Relaxed structures from a DFT study of these cases:
- Ru in place of one Si atom in the top plane of the Si/Ti-terminated C54-TiSi2(131) surface; axes a < b < c
- Ru in place of one Si atom 0.5 Å below the Si/Ti-terminated C54-TiSi2(131) surface; axes a < b < c
- Ru in place of one Si atom 2.8 Å below the Si/Ti-terminated C54-TiSi2(131) surface; axes a < b < c
- Ru in place of one Si atom 4.6 Å below the Si/Ti-terminated C54-TiSi2(131) surface; axes a < b < c

They can include metastable forms, forms that only their symmetry keeps from distorting, and reference structures, such as a clean host or a free molecule. Many lattices were held, and may come from another functional. Learned potentials proposed many of the starting structures, and made any amorphous part.

A slab (1 Ru, 39 Si and 20 Ti atoms), relaxed in rev-vdW-DF2 with the first 18 atoms held:
60
Lattice="8.3057 0 0 -4.139 8.8658 0 0 0 23.3" pbc="T T F"
Si -1.577 3.965 5.5
Si 1.216 3.954 5.54
Ti 3.972 3.96 5.52
Ti -2.25 8.393 5.52
Si 0.507 8.398 5.5
Si 3.299 8.387 5.54
Si 0.493 1.588 6.075
Si 3.285 1.577 6.115
Ti 6.042 1.582 6.095
Ti -0.18 6.015 6.095
Si 2.576 6.021 6.075
Si 5.368 6.01 6.115
Ti -0.194 3.316 7.821
Si 2.562 3.321 7.801
Si 5.355 3.31 7.841
Si -0.868 7.743 7.841
Ti 1.889 7.749 7.821
Si 4.646 7.754 7.801
Si 4.608 0.96 8.325
Si -1.615 5.389 8.32
Ti 1.864 0.94 8.362
Si 7.422 0.933 8.383
Si 1.202 5.365 8.38
Ti 3.947 5.376 8.368
Si 1.2 2.656 10.136
Ti 3.956 2.672 10.115
Si 6.714 2.659 10.097
Ti -2.273 7.109 10.094
Si 0.487 7.1 10.089
Si 3.265 7.097 10.132
Si 0.46 0.307 10.652
Si 3.276 0.294 10.701
Ti 6.013 0.29 10.693
Ti -0.208 4.715 10.665
Si 2.545 4.744 10.676
Si 5.34 4.734 10.677
Ti -0.202 2.025 12.444
Si 5.33 2.009 12.446
Si 2.527 2.064 12.377
Si -0.897 6.407 12.396
Si 4.607 6.48 12.371
Ti 1.858 6.481 12.456
Si -1.631 4.065 12.94
Ti 3.924 4.116 12.975
Ti -2.283 8.512 12.975
Si 0.408 8.485 13.04
Si 1.191 4.088 13.066
Si 3.308 8.508 13.108
Ti -2.31 5.824 14.615
Ti 3.928 1.489 14.686
Si 6.587 1.494 14.661
Si 3.288 5.878 14.727
Si 0.277 5.999 14.696
Si 1.23 1.399 14.801
Ru -1.211 8.118 15.141
Ti -0.268 3.493 15.227
Si 2.485 3.584 15.244
Ti 1.806 7.949 15.228
Si 5.238 3.564 15.305
Si 4.57 7.91 15.429

A slab (1 Ru, 39 Si and 20 Ti atoms), relaxed in rev-vdW-DF2 with the first 18 atoms held:
60
Lattice="8.3057 0 0 -4.139 8.8658 0 0 0 23.3" pbc="T T F"
Si -1.577 3.965 5.5
Si 1.216 3.954 5.54
Ti 3.972 3.96 5.52
Ti -2.25 8.393 5.52
Si 0.507 8.398 5.5
Si 3.299 8.387 5.54
Si 0.493 1.588 6.075
Si 3.285 1.577 6.115
Ti 6.042 1.582 6.095
Ti -0.18 6.015 6.095
Si 2.576 6.021 6.075
Si 5.368 6.01 6.115
Ti -0.194 3.316 7.821
Si 2.562 3.321 7.801
Si 5.355 3.31 7.841
Si -0.868 7.743 7.841
Ti 1.889 7.749 7.821
Si 4.646 7.754 7.801
Ti 1.858 0.944 8.348
Si 4.605 0.956 8.319
Si -1.611 5.389 8.329
Si 7.423 0.934 8.371
Si 1.208 5.36 8.386
Ti 3.951 5.371 8.381
Si 1.18 2.662 10.11
Ti 3.949 2.68 10.11
Si 6.706 2.668 10.085
Ti -2.253 7.093 10.138
Si 0.489 7.097 10.105
Si 3.28 7.083 10.157
Si 0.471 0.297 10.628
Si 3.247 0.3 10.643
Ti 6.036 0.285 10.687
Ti -0.208 4.723 10.703
Si 2.545 4.741 10.682
Si 5.347 4.723 10.711
Ti -0.213 1.983 12.421
Si 2.551 2.032 12.394
Si 4.637 6.451 12.446
Si 5.379 2.042 12.453
Si -0.924 6.391 12.488
Ti 1.864 6.442 12.517
Si 0.442 8.639 12.695
Ti -2.314 8.545 12.916
Si 1.154 4.022 12.957
Si -1.595 4.073 12.998
Ti 3.937 4.064 12.955
Si 3.313 8.469 13.023
Ru -0.136 7.517 14.636
Ti 3.871 1.306 14.666
Si 1.09 1.412 14.731
Si 6.569 1.408 14.668
Ti -2.271 5.784 14.731
Si 3.443 5.75 14.786
Si 0.93 5.476 14.918
Si 2.55 3.413 15.194
Ti -0.342 3.383 15.261
Si 5.215 3.43 15.283
Ti 2.143 7.85 15.353
Si -2.237 8.266 15.591

A slab (1 Ru, 39 Si and 20 Ti atoms), relaxed in rev-vdW-DF2 with the first 18 atoms held:
60
Lattice="8.3057 0 0 -4.139 8.8658 0 0 0 23.3" pbc="T T F"
Si -1.577 3.965 5.5
Si 1.216 3.954 5.54
Ti 3.972 3.96 5.52
Ti -2.25 8.393 5.52
Si 0.507 8.398 5.5
Si 3.299 8.387 5.54
Si 0.493 1.588 6.075
Si 3.285 1.577 6.115
Ti 6.042 1.582 6.095
Ti -0.18 6.015 6.095
Si 2.576 6.021 6.075
Si 5.368 6.01 6.115
Ti -0.194 3.316 7.821
Si 2.562 3.321 7.801
Si 5.355 3.31 7.841
Si -0.868 7.743 7.841
Ti 1.889 7.749 7.821
Si 4.646 7.754 7.801
Si 4.61 0.96 8.324
Si -1.615 5.386 8.321
Ti 1.87 0.942 8.367
Si 7.423 0.936 8.373
Si 1.2 5.362 8.381
Ti 3.945 5.374 8.364
Ti 3.946 2.668 10.128
Si 6.702 2.674 10.069
Ti -2.267 7.097 10.102
Si 0.495 7.084 10.096
Si 3.266 7.091 10.129
Si 1.202 2.657 10.153
Si 0.474 0.29 10.638
Si 3.283 0.266 10.694
Ti 6.015 0.298 10.674
Ti -0.2 4.701 10.717
Si 2.547 4.738 10.672
Si 5.342 4.718 10.691
Ti -0.271 2.029 12.358
Si 2.545 1.995 12.375
Si 5.346 2.022 12.438
Si -0.857 6.452 12.425
Si 4.624 6.45 12.359
Ti 1.884 6.429 12.489
Ti -2.264 8.485 12.902
Si 3.307 8.464 12.944
Si -1.685 4.137 12.979
Ti 3.91 4.084 12.966
Si 0.485 8.531 12.973
Si 1.129 4.076 13.139
Ru 1.329 1.913 14.56
Si 7.011 1.277 14.696
Ti 4.219 1.465 14.745
Si 0.292 5.948 14.703
Ti -2.354 6.075 14.654
Si 3.235 5.673 14.843
Ti 1.959 7.839 15.221
Si -3.451 8.49 15.231
Ti -0.423 3.605 15.262
Si -0.94 8.118 15.329
Si 5.139 3.788 15.376
Si 2.717 3.474 15.625

A slab (1 Ru, 39 Si and 20 Ti atoms), relaxed in rev-vdW-DF2 with the first 18 atoms held:
60
Lattice="8.3057 0 0 -4.139 8.8658 0 0 0 23.3" pbc="T T F"
Si -1.577 3.965 5.5
Si 1.216 3.954 5.54
Ti 3.972 3.96 5.52
Ti -2.25 8.393 5.52
Si 0.507 8.398 5.5
Si 3.299 8.387 5.54
Si 0.493 1.588 6.075
Si 3.285 1.577 6.115
Ti 6.042 1.582 6.095
Ti -0.18 6.015 6.095
Si 2.576 6.021 6.075
Si 5.368 6.01 6.115
Ti -0.194 3.316 7.821
Si 2.562 3.321 7.801
Si 5.355 3.31 7.841
Si -0.868 7.743 7.841
Ti 1.889 7.749 7.821
Si 4.646 7.754 7.801
Si 4.609 0.956 8.321
Si -1.615 5.392 8.324
Ti 1.865 0.942 8.364
Si 7.422 0.932 8.384
Si 1.201 5.363 8.381
Ti 3.95 5.376 8.369
Si 1.192 2.66 10.129
Ti 3.947 2.672 10.102
Si 6.711 2.658 10.099
Ti -2.274 7.105 10.12
Si 0.484 7.093 10.096
Si 3.267 7.091 10.141
Si 0.457 0.302 10.661
Si 3.265 0.302 10.667
Ti 6.004 0.288 10.678
Ti -0.215 4.718 10.668
Si 2.551 4.735 10.667
Si 5.337 4.725 10.677
Ti -0.195 2.014 12.425
Si 5.341 1.989 12.44
Si 2.527 2.057 12.414
Ti 1.867 6.467 12.445
Si 4.621 6.46 12.414
Si -0.893 6.415 12.451
Si -1.634 4.025 12.919
Si 0.424 8.495 12.932
Si 1.188 4.083 12.978
Ti 3.947 4.081 13.009
Ti -2.31 8.548 12.97
Si 3.255 8.507 13.024
Si 0.336 5.855 14.617
Ti 3.9 1.334 14.666
Si 6.699 1.331 14.733
Ti -2.274 5.693 14.658
Si 3.238 5.776 14.767
Ru 1.126 1.12 14.93
Si 2.385 3.33 15.089
Ti -0.239 3.403 15.147
Ti 1.75 7.839 15.222
Si 5.32 3.382 15.282
Si 4.673 7.73 15.312
Si -1.138 7.965 15.354

A slab (1 Ru, 39 Si and 20 Ti atoms), relaxed in rev-vdW-DF2 with the first 18 atoms held:
60
Lattice="8.3057 0 0 -4.139 8.8658 0 0 0 23.3" pbc="T T F"
Si -1.577 3.965 5.5
Si 1.216 3.954 5.54
Ti 3.972 3.96 5.52
Ti -2.25 8.393 5.52
Si 0.507 8.398 5.5
Si 3.299 8.387 5.54
Si 0.493 1.588 6.075
Si 3.285 1.577 6.115
Ti 6.042 1.582 6.095
Ti -0.18 6.015 6.095
Si 2.576 6.021 6.075
Si 5.368 6.01 6.115
Ti -0.194 3.316 7.821
Si 2.562 3.321 7.801
Si 5.355 3.31 7.841
Si -0.868 7.743 7.841
Ti 1.889 7.749 7.821
Si 4.646 7.754 7.801
Si 4.613 0.957 8.316
Si -1.61 5.388 8.329
Ti 1.87 0.943 8.367
Si 7.423 0.932 8.375
Si 1.204 5.361 8.369
Ti 3.95 5.372 8.373
Si 1.184 2.677 10.136
Ti 3.937 2.676 10.102
Si 6.693 2.677 10.074
Ti -2.269 7.092 10.113
Si 0.517 7.073 10.098
Si 3.288 7.093 10.134
Si 3.294 0.245 10.654
Si 0.496 0.306 10.661
Ti 6.035 0.295 10.694
Ti -0.219 4.712 10.712
Si 2.544 4.744 10.689
Si 5.329 4.723 10.709
Si 2.596 1.971 12.196
Ti -0.286 2.044 12.393
Si 5.31 2.025 12.406
Si -0.873 6.466 12.446
Si 4.655 6.456 12.437
Ti 1.891 6.464 12.471
Si 0.446 8.514 12.948
Si 3.332 8.456 12.911
Si -1.665 4.148 12.998
Ti 3.885 4.075 13.048
Si 1.081 4.184 13.046
Ti -2.268 8.524 12.999
Ru 1.688 2.259 14.34
Si 6.437 1.634 14.607
Ti 3.976 1.413 14.702
Ti -2.278 5.98 14.696
Si 0.413 5.919 14.781
Si 3.327 5.91 14.758
Si 0.185 0.504 15.008
Ti 1.928 8.002 15.167
Ti -0.277 3.505 15.251
Si -0.811 7.957 15.331
Si 5.314 3.636 15.444
Si 2.906 3.74 15.66

A slab (1 Ru, 39 Si and 20 Ti atoms), relaxed in rev-vdW-DF2 with the first 18 atoms held:
60
Lattice="8.3057 0 0 -4.139 8.8658 0 0 0 23.3" pbc="T T F"
Si -1.577 3.965 5.5
Si 1.216 3.954 5.54
Ti 3.972 3.96 5.52
Ti -2.25 8.393 5.52
Si 0.507 8.398 5.5
Si 3.299 8.387 5.54
Si 0.493 1.588 6.075
Si 3.285 1.577 6.115
Ti 6.042 1.582 6.095
Ti -0.18 6.015 6.095
Si 2.576 6.021 6.075
Si 5.368 6.01 6.115
Ti -0.194 3.316 7.821
Si 2.562 3.321 7.801
Si 5.355 3.31 7.841
Si -0.868 7.743 7.841
Ti 1.889 7.749 7.821
Si 4.646 7.754 7.801
Si 4.608 0.959 8.333
Si -1.617 5.382 8.322
Ti 1.866 0.941 8.352
Si 7.412 0.942 8.397
Si 1.205 5.368 8.379
Ti 3.949 5.374 8.355
Si 1.211 2.668 10.116
Ti -2.281 7.098 10.095
Si 0.478 7.118 10.076
Si 3.249 7.099 10.12
Ti 3.99 2.651 10.166
Si 6.704 2.672 10.162
Si 0.457 0.284 10.633
Si 3.253 0.285 10.697
Ti 6.006 0.308 10.719
Ti -0.206 4.74 10.666
Si 2.568 4.727 10.669
Si 5.34 4.734 10.704
Si 4.553 6.482 12.345
Ti -0.116 2.032 12.364
Si 2.637 2.007 12.421
Si -0.934 6.451 12.431
Ti 1.804 6.46 12.386
Si -1.707 4.034 12.837
Si 0.371 8.598 12.918
Si 1.188 4.095 13.019
Ti 3.931 4.095 13.032
Ti -2.371 8.539 12.959
Si 3.174 8.554 13.037
Ru 5.896 1.738 13.413
Ti -2.392 5.814 14.615
Si 0.27 5.867 14.615
Si 1.059 1.393 14.722
Si 3.135 5.873 14.661
Ti 3.776 1.355 14.804
Ti -0.405 3.426 15.079
Ti 1.674 7.963 15.132
Si 2.412 3.518 15.207
Si 4.451 7.927 15.193
Si 5.256 3.416 15.272
Si -1.08 7.88 15.253
Si 6.603 1.385 15.757

A slab (1 Ru, 39 Si and 20 Ti atoms), relaxed in rev-vdW-DF2 with the first 18 atoms held:
60
Lattice="8.3057 0 0 -4.139 8.8658 0 0 0 23.3" pbc="T T F"
Si -1.577 3.965 5.5
Si 1.216 3.954 5.54
Ti 3.972 3.96 5.52
Ti -2.25 8.393 5.52
Si 0.507 8.398 5.5
Si 3.299 8.387 5.54
Si 0.493 1.588 6.075
Si 3.285 1.577 6.115
Ti 6.042 1.582 6.095
Ti -0.18 6.015 6.095
Si 2.576 6.021 6.075
Si 5.368 6.01 6.115
Ti -0.194 3.316 7.821
Si 2.562 3.321 7.801
Si 5.355 3.31 7.841
Si -0.868 7.743 7.841
Ti 1.889 7.749 7.821
Si 4.646 7.754 7.801
Si 4.621 0.949 8.333
Si -1.619 5.386 8.314
Ti 1.859 0.944 8.353
Si 7.417 0.94 8.398
Si 1.198 5.362 8.372
Ti 3.948 5.371 8.366
Si 1.185 2.67 10.133
Ti 3.934 2.679 10.088
Si 6.674 2.673 10.14
Ti -2.265 7.097 10.107
Si 0.493 7.088 10.093
Si 3.286 7.083 10.133
Si 0.469 0.311 10.645
Si 3.258 0.286 10.689
Ti 6.028 0.279 10.7
Ti -0.214 4.726 10.697
Si 2.553 4.746 10.688
Si 5.337 4.714 10.723
Si 2.611 2.075 12.335
Ti -0.191 2.059 12.406
Ru 5.275 2.17 12.436
Si 4.661 6.519 12.388
Si -0.863 6.469 12.468
Ti 1.888 6.476 12.45
Ti -2.277 8.564 12.945
Si 0.482 8.556 12.896
Si -1.612 4.126 13.004
Si 3.32 8.509 13.047
Si 1.217 4.084 13.079
Ti 3.906 4.224 13.063
Si 6.595 1.49 14.522
Ti 3.97 1.464 14.573
Si 1.247 1.449 14.664
Ti -2.272 5.916 14.675
Si 0.377 5.919 14.708
Si 3.302 5.968 14.769
Ti -0.221 3.475 15.248
Si 5.388 3.535 15.206
Si -0.935 8.021 15.229
Ti 1.818 7.965 15.223
Si 2.462 3.56 15.265
Si -3.663 8.017 15.286

A slab (1 Ru, 39 Si and 20 Ti atoms), relaxed in rev-vdW-DF2 with the first 18 atoms held:
60
Lattice="8.3057 0 0 -4.139 8.8658 0 0 0 23.3" pbc="T T F"
Si -1.577 3.965 5.5
Si 1.216 3.954 5.54
Ti 3.972 3.96 5.52
Ti -2.25 8.393 5.52
Si 0.507 8.398 5.5
Si 3.299 8.387 5.54
Si 0.493 1.588 6.075
Si 3.285 1.577 6.115
Ti 6.042 1.582 6.095
Ti -0.18 6.015 6.095
Si 2.576 6.021 6.075
Si 5.368 6.01 6.115
Ti -0.194 3.316 7.821
Si 2.562 3.321 7.801
Si 5.355 3.31 7.841
Si -0.868 7.743 7.841
Ti 1.889 7.749 7.821
Si 4.646 7.754 7.801
Si 4.622 0.954 8.319
Si -1.626 5.384 8.349
Ti 3.93 5.378 8.334
Ti 1.865 0.946 8.38
Si 7.417 0.931 8.409
Si 1.183 5.369 8.402
Ti 3.946 2.649 10.111
Si 1.174 2.693 10.134
Si 6.658 2.7 10.139
Si 0.481 7.124 10.092
Si 3.291 7.095 10.145
Ti -2.251 7.185 10.121
Ru 5.241 4.838 10.506
Si 0.45 0.344 10.695
Si 3.271 0.32 10.719
Ti 6.013 0.292 10.699
Ti -0.241 4.748 10.674
Si 2.576 4.751 10.683
Si 2.532 2.071 12.403
Ti 1.874 6.493 12.44
Si 4.681 6.486 12.37
Si 5.348 2.019 12.471
Ti -0.212 2.064 12.47
Si -0.881 6.471 12.467
Si -1.716 4.132 12.816
Ti 3.933 4.131 12.939
Si 1.186 4.098 13.039
Si 0.452 8.533 12.968
Ti -2.288 8.576 12.993
Si 3.31 8.518 13.074
Ti -2.27 5.832 14.648
Ti 3.933 1.406 14.677
Si 6.578 1.447 14.679
Si 0.366 5.89 14.675
Si 3.321 5.863 14.72
Si 1.209 1.426 14.759
Ti -0.282 3.472 15.217
Si 2.54 3.524 15.206
Ti 1.824 7.892 15.23
Si 5.249 3.527 15.254
Si -3.68 7.934 15.263
Si -0.964 7.953 15.291
